Computed values

Task: estimate the HSE06 result for the yttrium copper zinc phosphide Y₃Cu₂Zn₂P₅ [R-3m].
Answer: theoretical band-gap energy 0.00 eV

Task: estimate the HSE06 result for NaPbSbTe3 [Cm].
Answer: theoretical band-gap energy 0.90 eV

Q: What does PBEsol give for CsLi2AsS4 [I-42m]?
A: The V/N is 24.4 Å³ per atom.

Task: estimate the r²SCAN result for the calcium europium zirconium oxide CaEuZr₂O₆ [Pmn2₁] (remark: the magnetic order is undecided).
Answer: maximum local magnetic moment 6.64 μB, magnetization 0.61 T and lowest energy among non-FM spin configurations, referenced to FM 0.0 meV per magnetic atom